formula	symmetry	case	method	remark	result
Zn₂SO (110)	P4/mmm, no. 123	9.5 Å thick layer	DFT (r2SCAN)	-	ionization energy 5.62 eV
SiCO4	C2221	(110) surface, 4.5 Å film	RPBE	-	ionization energy 8.11 eV
beta-zirconium chloronitride	-	nanosheet, 2 layers thick	hybrid DFT (HSE06)	-	electron affinity 4.40 eV
NaBi	P4/mmm	-	DFT (PBEsol)	-	volume 27.8 Å³/atom
TiGeSi	F222	neutral Ti vacancy (next to 6 Ge and 4 Si), 36-atom cell, from the pure elements	AM05	doubtful: it includes the strain energy of another functional's geometry	formation energy 3.86 eV
Sn₃Si₅C₄Ge₄	P3m1, no. 156	V_Sn (q = 0) center (next to 3 C), 48-atom host supercell	DFT-LDA	-	density of states within about 0.4 eV of the Fermi level 0.206 states/eV per atom
ZrTi2N3	P-3m1	-	DFT (PBE)	-	lattice constant a 3.092 Å; lattice constant c 7.557 Å; density 6.078 g/cm³; mean distance to the nearest neighbour 2.169 Å; shortest distance between two atoms 2.151 Å
LaPt₄In	F-43m, no. 216	V_Pt (q = 0) center, 24-atom host supercell	DFT (PBEsol)	-	mean outward shift of the defect site's first shell of neighbours -0.018 Å; largest shift of a host atom 0.295 Å